formula & space group & system & functional & E_ads(H2O, molecular) (MLIP energies and geometries) [eV] \\
\hline
SnAu4Cu2Pd3 & Cmmm & (010) surface & PET-MAD & -0.18 \\
Mn2GeO6 & Cmmm & (100) surface & PET-MAD & -1.30 \\